1. Cu(100) on SrTiO<sub>3</sub>(100): r2SCAN+rVV10 with HSE06 band edges (remark: this method failed a lab check: a barrier's change between two metals on one substrate) electron barrier 0.18 eV, hole barrier 3.15 eV
2. PdTe(10-10) on CuBS<sub>2</sub>(110): r2SCAN+rVV10 with HSE06 band edges (remark: this method failed a lab check: a barrier's change between two metals on one substrate) electron barrier 1.50 eV, hole barrier 1.23 eV
3. V2H on SiGe(001): r2SCAN interface energy 0.80 J/m²
4. film of V<sub>3</sub>B<sub>4</sub>(001) on CsPbF<sub>3</sub>(100): r2SCAN+rVV10 shortest distance across 1.86 Å, interface dipole 0.81 eV
5. Ni(100) contact to α-In<sub>2</sub>Se<sub>3</sub> monolayer (octahedral In down): r2SCAN+rVV10 with HSE06 band edges (remark: the sheet didn't stay whole; this method failed a lab check: a barrier's change between two contacts, against spectra) electron barrier 0.034 eV, hole barrier 1.504 eV
6. crystalline CdPt on amorphous HfSiO4 with 2 O/nm² between them: r2SCAN with HSE06 band edges (remark: a learned potential made the glass; doubtful) hole barrier 3.61 eV
7. Zr(0001) on SrBi<sub>2</sub>Ta<sub>2</sub>O<sub>9</sub>(110): r2SCAN+rVV10 with HSE06 band edges (remark: this method failed a lab check: a barrier's change between two metals on one substrate) electron barrier 0.19 eV, hole barrier 3.55 eV
8. Pm-3m CuAu3(111) on Fm-3m Ir(111): r2SCAN+rVV10 work of separation 3.42 J/m², shortest distance across 2.71 Å, contact potential -0.30 eV
9. bilayer NiC<sub>2</sub>N<sub>2</sub>S<sub>2</sub>: r2SCAN+rVV10 work of separation 0.228 J/m², shear stiffness 12.9 GPa/nm, gap between the layers' outermost nuclei 2.766 Å
10. a-ZrO<sub>2</sub>–crystalline Rh interface: r2SCAN with HSE06 band edges (remark: a learned potential made the glass; doubtful) hole barrier 3.12 eV
11. Lu on GaN(000-1): r2SCAN with HSE06 band edges (remark: this method failed its lab check) electron barrier -0.07 eV, hole barrier 3.22 eV
12. film of HoTe(100) on Ho<sub>2</sub>O<sub>2</sub>Se(01-11): r2SCAN+rVV10 (remark: this method failed a lab check: work of separation) work of separation 0.44 J/m²
13. P4/mmm TiAlN2(001) [rock salt (100)] on P63/mmc Nb2GaC(10-10): r2SCAN+rVV10 work of separation 1.86 J/m², shortest distance across 2.25 Å, contact potential -2.48 eV
14. P-3m1 CaMg2N2(0001) on Pbcn MgTe2O5(010): r2SCAN+rVV10 work of separation 1.14 J/m², shortest distance across 2.03 Å, interface dipole -0.55 eV
15. Au(110) on CuAlTe<sub>2</sub>(110): r2SCAN+rVV10 with HSE06 band edges (remark: this method failed a lab check: a barrier's change between two metals on one substrate) electron barrier 1.49 eV, hole barrier 0.62 eV
16. monolayer Sb2Te3 on Ni(111): r2SCAN+rVV10 with HSE06 band edges (remark: this method failed a lab check: a barrier's change between two contacts, against spectra) electron barrier -0.232 eV, hole barrier 0.966 eV
17. C54-TiSi<sub>2</sub>(311)//Si(111) interface, Co on Ti site, 1.3×10¹⁴ cm⁻²: HSE06 (remark: another sort of site lies lower; an idealized interface; the same calculation in r2SCAN failed its lab check) shift of the electron barrier (doped less clean) 0.06 eV
18. cubic GaN(110)/Ta<sub>2</sub>O<sub>5</sub>(110) interface: r2SCAN+rVV10 with HSE06 band edges valence offset (film less substrate) 1.30 eV, conduction offset (film less substrate) -0.39 eV
19. Rh(001) in contact with MgSiN<sub>2</sub>(010): r2SCAN+rVV10 with HSE06 band edges electron barrier 3.24 eV
20. Si(110)–ZrSi interface, with Hf segregation: r2SCAN with HSE06 band edges (remark: this method failed its lab check) electron barrier 0.29 eV, hole barrier 0.83 eV
21. film of ThP(100) on LaYO<sub>3</sub>(100): r2SCAN+rVV10 shortest distance across 2.21 Å, interface dipole 0.53 eV
22. GaSe on WSeTe: r2SCAN+rVV10 binding energy 14.69 meV/Å², spacing 3.713 Å, interface dipole 0.054 eV
23. I4/mcm TiSb2(101) on P3121 BaZnO2(10-10): r2SCAN+rVV10 shortest distance across 1.77 Å, interface dipole 0.68 eV
24. film of ScGe<sub>2</sub>(010) on Bi<sub>2</sub>TeO<sub>6</sub>(010): r2SCAN+rVV10 (remark: this method failed a lab check: work of separation) work of separation 3.31 J/m²